Calculated properties

Crystal	Space group	Case	Functional	Remark	Compression modulus [GPa]
Gd4Rb3CsTe8	R-3m, #166	-	DFT-r2SCAN	-	29
TlInCl6	R-3, #148	-	DFT-PBEsol	-	25
AuV	P4/mmm, #123	-	DFT-PBEsol	-	202
NiAs-type titanium monosulfide	-	-	DFT-HSE06	-	157
Al4Pt2Cr	R-3m, #166	-	DFT-PBEsol	-	159
VRbBr6	F-43m, #216	-	DFT-PBEsol	-	10
Fe4Pd3Co2	C2/m, #12	-	PET-OMat-S (machine-learned potential)	-	139
AgPd2La8	C2/m, #12	-	PET-MAD-S 1.6 (machine-learned potential)	-	30
SnOsTaLi	F-43m, #216	-	DFT-r2SCAN	-	186
KHBr2	I4/mcm, #140	-	optB88-vdW	-	20
Ga2Fe	Fddd, #70	-	PET-OMat-S (machine-learned potential)	-	119
NiTi2Si2	P4/mbm, #127	-	SevenNet-0 (machine-learned potential)	-	183
Al2Ir2FeMnZr2	P-4m2, #115	-	rVV10	-	183
Hf2SiNi4Ge4	Immm	-	DFT-PBEsol	-	153
BaTaCoO6	P312	-	DFT-PBEsol	-	99
Ni2PtCoSi4	I4mm, #107	-	DFT-PBEsol	-	179
FeNb3Zr	R3m, #160	-	PET-OMat-S (machine-learned potential)	-	141
C5H8Cl8Ta2O5	P2_1/c, #14	-	rVV10	-	13
TeAsI	C2/m, #12	-	r²SCAN+D3(BJ)	-	22
SnNi4Nd	Cmmm, #65	-	SevenNet-l3i5 (machine-learned potential)	-	128
Sn2VS6	C2/m, #12	-	r²SCAN+D3(BJ)	-	37
SnZn2Ru3	P-3m1, #164	-	PET-OMat-S (machine-learned potential)	-	177
CuNpTe2	P2_1/c, #14	-	PET-OMat-S (machine-learned potential)	doubtful: it relaxed to a cell whose proportions differ from the given one's by over 8%	41
Mg2Al2MnS6	C2/m	-	MACE-MPA-0 (machine-learned potential)	-	66
Al6P3AsSb2	P3m1, #156	-	DFT-r2SCAN	-	73
Cs2Se5	C2/m, #12	-	DFT-r2SCAN	-	16
Pt2TaMg	Fm-3m, #225	-	vdW-DF3-opt2	-	192
barium zirconate	R-3, #148	at the lattice parameters of SrZrO3	PET-OMat-S (machine-learned potential)	-	135
CaOF	C2/m, #12	-	DFT-PBEsol	-	92
Rb2LaBiS4	P2/m	at 1 GPa	DFT-PBEsol	-	46
Ni2Pt3Fe	Cmmm, #65	-	DFT-r2SCAN	-	231
BaSbO3	Pm-3m, #221	at 2 GPa	DFT-r2SCAN	-	153